First-principles data

## Cs2GeI2Cl4 (I4/mmm)
DFT-r2SCAN results
bulk modulus: 11 GPa

## Nd3FeO6(110) slab (Cmc21)
r²SCAN+U results
remark: 4f levels left out
ionization potential: 4.7 eV

## MgZrO3 (R-3), temperature: 300
DFT-r2SCAN results
lattice thermal conductivity along c at 300 K by the Boltzmann equation in r2SCAN: 9.28 W/(m K)

## Ag2CdSiSeS3 (Pc)
MPB, on r²SCAN+rVV10 with the gap of HSE06 results
least pitch of two waveguides at 1550 nm: 1649 nm